{"compound": "FeB-type TiSi", "method": "PET-OMat-S (machine-learned potential)", "cell volume per atom [Å3/atom]": 14.9}
{"compound": "orthorhombic Ge2 Mo1 Si2 W1", "space_group": "Aem2", "system": "superlattice with a 2 + 2 repeat", "method": "LDA", "cell volume per atom [Å3/atom]": 14.0}
{"compound": "tetragonal Cr1 N2 Ti1", "space_group": "P4/nmm", "system": "superlattice with a 2 + 2 repeat", "method": "PBEsol", "remark": "not the ground state", "cell volume per atom [Å3/atom]": 8.9}
{"compound": "trigonal Co1 Pd3 Se2 Te2", "space_group": "P3m1", "method": "r2SCAN", "cell volume per atom [Å3/atom]": 19.1}